DFT results

We ran DD-PBE0 on HSE06 geometries on a vacancy of Al in θ-Al2O3 in C2/m (charge 0, spin 3/2, on the Al site with 4 O at a mean 1.77 Å, about C2 symmetry, nucleus: Al with 6 O at 1.82 to 1.95 Å, part of the defect, 3.58 Å from the atom with the most spin) (remark: the ground state is unsure; the isotropic part lacks core polarization) and found that its isotropic hyperfine parameter a for ²⁷Al is -9.23 MHz and its axial hyperfine coupling constant b of ²⁷Al with A∥ = a + 2b is 0.39 MHz.

We ran DD-PBE0 on HSE06 geometries on phosphorus substituting for nitrogen (P_N) in aluminum nitride (AlN) (charge +3, spin 1/2, about C1 symmetry, nucleus: Al with 3 N at 1.83 to 1.85 Å and 1 P at 2.51 Å, 2.51 Å from the atom with the most spin) (remark: a lower, rearranged state exists; the isotropic part lacks core polarization) and found that its isotropic hyperfine parameter a for ²⁷Al is -3.69 MHz and its axial hyperfine coupling constant b of ²⁷Al with A∥ = a + 2b is 7.35 MHz.